DFT results

Within DFT-HSE06, AlSiCN (space group Pmn21) is found to have a calculated energy band gap of 4.03 eV.
Within DFT-r2SCAN, rhombohedral Mn₂Se₃ (space group R-3, rhombohedral) is found to have a ΔHf of -0.76 eV/atom.
SrTi7Ta8C16 (space group P-1) was studied in DFT-r2SCAN, where its B0 equals 272 GPa.
monoclinic Mn₂Ga₂Ge (space group C2/m, monoclinic) was studied in DFT-r2SCAN, where its ΔHf equals -0.09 eV/atom.
Within RPBE, a (110)-oriented surface of tetragonal VMo₄Si₃ (space group I4/mcm, tetragonal) is found to have an oxygen adsorption energy calculated with the RPBE functional of -0.81 eV.
Within r2SCAN+rVV10, monoclinic TaNi₂Se₂S (space group P2₁/m, monoclinic) is found to have a volume per atom of 18.6 Å³/atom.
trigonal In₄Se₃S₂ (space group P3m1, trigonal) was studied in DFT-HSE06, where its calculated energy band gap equals 1.18 eV.
Within r2SCAN+U, a (010)-oriented surface of triclinic Mg₃Co₃(AsO₄)₄ (space group P-1, triclinic) (on: anion) is found to have an adsorption energy of atomic hydrogen on a surface anion of -2.86 eV.